| Formula | Space group | System | Theory | Remark | γ_surf [J m⁻²] |
|---|---|---|---|---|---|
| RbInW2O8 | P-3m1 | (0001) surface | DFT-r2SCAN | may be polar | 0.78 |
| (110)-oriented tetragonal Pr₃Mo₂N₆ surface | I4/mmm, no. 139 | - | DFT-r2SCAN | - | 1.21 |